Calculated properties

## a-InGaZnO$_4$ (cooling rate 3 K/ps), Zn atom (bonded to 4 O at 1.97 to 2.07 Å), pristine structure from quench run 1
LAK on r2SCAN geometries results
remark: such values missed their lab check; a learned potential made the glass
⁶⁷Zn quadrupole coupling C_Q (eQV_zz/h): -16.0 MHz